According to r²SCAN+rVV10, the neutral Co vacancy (VCo) in CoMgF5 (space group C2/c) (supercell of 28 atoms) (remark: not the ground state) has a calculated largest energy gap near the Fermi level of 0.386 eV and a calculated HOMO-LUMO gap of 0.000 eV.

At the r2SCAN level, Mn replacing Pt (MnPt) in pyrite-type platinum pernitride (6.25% Mn doping) shows a calculated largest energy gap near the Fermi level of 0.907 eV and a calculated HOMO-LUMO gap of 0.907 eV.

According to r²SCANh, Sb replacing As (SbAs) (site 2 of 6) in In7PAs6 (space group P1) (1 out of 12) has a calculated largest energy gap near the Fermi level of 0.580 eV and a calculated HOMO-LUMO gap of 0.580 eV.

At the PBEsol level, the neutral O vacancy (VO) in magnesium orthosilicate (Mg2SiO4) (space group I-42d) (supercell of 56 atoms) (remark: doubtful: the cell isn't fully relaxed) shows a calculated largest energy gap near the Fermi level of 3.181 eV and a calculated HOMO-LUMO gap of 3.181 eV. As measured, undoped Mg2SiO4 (forsterite, Pnma) has a band gap of 7.8 eV.

According to LDA, SnCdCu2S2Se2 (space group Fmm2) has a calculated largest energy gap near the Fermi level of 0.283 eV and a calculated HOMO-LUMO gap of 0.000 eV.

According to GW (G0W0 from r²SCAN), 2H-BaNiO3 (space group P63/mmc) has a calculated largest energy gap near the Fermi level of 3.085 eV and a calculated HOMO-LUMO gap of 3.085 eV.

According to rVV10, FeC6N6H8O2 (space group C2/m) has a calculated largest energy gap near the Fermi level of 0.833 eV and a calculated HOMO-LUMO gap of 0.256 eV.

According to r2SCAN, Ba replacing Nb (BaNb) in calcium pyroniobate (Ca2Nb2O7) (space group Fd-3m) (1 out of 8) has a calculated largest energy gap near the Fermi level of 2.437 eV and a calculated HOMO-LUMO gap of 0.025 eV. In the lab, undoped Ca2Nb2O7 (phase not stated) shows a band gap of 4.3 eV (powder).